| crystal | method | remark | migration barrier of the W vacancy (along [1-10]) [eV] | migration barrier of the W vacancy (along [11-3]) [eV] | migration barrier of the W self-interstitial (along [1-10]) [eV] | migration barrier of the W self-interstitial (along [11-3]) [eV] |
|---|---|---|---|---|---|---|
| W self-diffusion along the Σ11 (332)[1-10] symmetric tilt grain boundary in bcc W | r2SCAN meta-GGA | this method missed its lab check | 1.48 | 1.39 | 1.02 | 0.69 |